{"compound": "orthorhombic Co4Ni", "space_group": "Immm, No. 71", "method": "vdW-DF-cx", "electronic DOS in a window of about ±0.2 eV centered on the Fermi energy [states/eV per atom]": 1.102, "DOS spin polarization near EF [%]": -71.20, "maximum site-projected spin moment [μ_B]": 1.586}
{"compound": "tetragonal Hf8Cr", "space_group": "I4/mmm, No. 139", "method": "r²SCAN", "electronic DOS in a window of about ±0.2 eV centered on the Fermi energy [states/eV per atom]": 1.423}